First-principles data

When tetragonal RbAgCuBr4 (P42/mmc, no. 131) (under biaxial strain of +2% in the (100) plane) is calculated with r2SCAN+D3(BJ), the density of states within about 0.4 eV of the Fermi level is 0.177 states/eV per atom.
When monoclinic TeMoO6 (P21/m, no. 11) (in the WMoO6 lattice) is calculated with rVV10 (remark: doubtful), the density of states within about 0.4 eV of the Fermi level is 0.183 states/eV per atom.